DFT results

When Zn at a substitutional site next to the Cu interstitial in diamond cubic elemental silicon in Fd-3m (charge +1, spin 1, about C3v symmetry, nucleus: Si with 4 Si at 2.36 to 2.37 Å, 3.79 Å from the atom with the most spin, mean of 6 alike) is calculated with PBEsol on HSE06 geometries (remark: the ground state is unsure; probably depends on the cell's size; the isotropic part lacks core polarization), the ²⁹Si isotropic hyperfine coupling constant is -3.78 MHz and the b(²⁹Si) (A∥ = a + 2b) is -1.73 MHz.